DFT results

We ran r2SCAN on CaY2Be2P4ON10 [Cmm2] and found that its net magnetic moment is 0.00 μB per atom.
When trigonal SrSi<sub>2</sub>O<sub>2</sub> [P-3m1] is calculated with r2SCAN, the net magnetic moment is 0.00 μB per atom.
We ran r2SCAN on orthorhombic PaSiSe [Pnma] and found that its net magnetic moment is 0.00 μB per atom.
We ran r2SCAN on Zn4TeSeS2 [I-4] and found that its net magnetic moment is 0.00 μB per atom.
When triclinic CrTe<sub>3</sub> [P-1] is calculated with r2SCAN+D4, the net magnetic moment is 0.00 μB per atom.
When tetragonal Sc<sub>2</sub>BiO [P4/nmm] is calculated with r2SCAN, the net magnetic moment is 0.00 μB per atom.
When cubic Bi<sub>3</sub>InO<sub>6</sub> [Ia-3] is calculated with r2SCAN, the net magnetic moment is 0.00 μB per atom.
We ran r2SCAN on triclinic K<sub>2</sub>NaLiMo<sub>6</sub>Se<sub>8</sub> [P-1] and found that its net magnetic moment is 0.00 μB per atom.
We ran r2SCAN+U on Ca3MoO6 [R-3] and found that its net magnetic moment is 0.00 μB per atom.
When tetragonal Ge<sub>3</sub>Si [P-4m2] is calculated with r2SCAN+rVV10, the net magnetic moment is 0.00 μB per atom.
We ran r2SCAN on triclinic Gd<sub>16</sub>MnSi<sub>7</sub>O<sub>40</sub> [P1] (remark: the magnetic order is undecided) and found that its net magnetic moment is 0.48 μB per atom.
When tetragonal EuMg<sub>8</sub>Hg<sub>23</sub>Te<sub>32</sub> [P-42m] is calculated with r2SCAN+rVV10 (remark: the magnetic order is undecided), the net magnetic moment is 0.11 μB per atom.
We ran r2SCAN+rVV10 on orthorhombic BaCaSi [Pnma] and found that its net magnetic moment is 0.00 μB per atom.
We ran r2SCAN on MgZn2-type ThTc<sub>2</sub> and found that its net magnetic moment is 0.00 μB per atom.
We ran r2SCAN+rVV10 on monoclinic GdAg<sub>16</sub>Hg<sub>7</sub>GaGe<sub>7</sub>Te<sub>16</sub>Se<sub>16</sub> [P2] (remark: the magnetic order is undecided) and found that its net magnetic moment is 0.11 μB per atom.
When VSb2I2 [P-3m1] is calculated with r2SCAN+D3, the net magnetic moment is 0.00 μB per atom.
We ran r2SCAN on orthorhombic ScTi<sub>2</sub>O<sub>5</sub> [Cmcm] and found that its net magnetic moment is 0.00 μB per atom.
When orthorhombic LaYAl<sub>2</sub>O<sub>6</sub> [Pbcm] is calculated with r2SCAN, the net magnetic moment is 0.00 μB per atom.
When trigonal GdGaAl<sub>34</sub>N<sub>36</sub> [P3m1] is calculated with r2SCAN (remark: the magnetic order is undecided), the net magnetic moment is 0.10 μB per atom.
When orthorhombic Cr<sub>2</sub>Ti<sub>6</sub>N<sub>8</sub>Te [Cmmm] is calculated with r2SCAN, the net magnetic moment is 0.00 μB per atom.
We ran HSE06 on orthorhombic AgCu<sub>2</sub>AsS<sub>4</sub> [Pmn2<sub>1</sub>] and found that its net magnetic moment is 0.00 μB per atom.
We ran r2SCAN+U on monoclinic Mg<sub>4</sub>TiO<sub>5</sub> [C2/m] and found that its net magnetic moment is 0.00 μB per atom.
We ran r2SCAN+rVV10 on tetragonal Rb<sub>2</sub>NiAl<sub>4</sub>Si<sub>2</sub> [I4/mmm] and found that its net magnetic moment is 0.00 μB per atom.
When monoclinic RhPd<sub>2</sub>As<sub>6</sub> [P2<sub>1</sub>/c] is calculated with r2SCAN, the net magnetic moment is 0.00 μB per atom.